First-principles data

Compound; Space group; Method; Magnetic moment [μB per atom]
Br3InK; P-3; r2SCAN; 0.00
AgScSe2; Pccn; r2SCAN+rVV10; 0.00
BeO2Sr; I-42d; PBE; 0.00
Cd2InNaS4; Cm; r2SCAN+rVV10; 0.00